Computed values

Calculations on Sr6BP5O20 (I-4c2) with r2SCAN yield an avg. Bader vol. (Sr) of 17.4 Å^3, an avg. Bader vol. (B) of 1.1 Å^3, an avg. Bader vol. (P) of 2.8 Å^3 and an avg. Bader vol. (O) of 16.2 Å^3.